First-principles data

K₂ZrO₃ (Pnma), neutral missing O atom (next to 2 Zr), 24-atom cell; r2SCAN meta-GGA; average nearest-neighbor outward relaxation at the defect site: 0.068 Å; maximum atomic displacement in the host lattice: 0.104 Å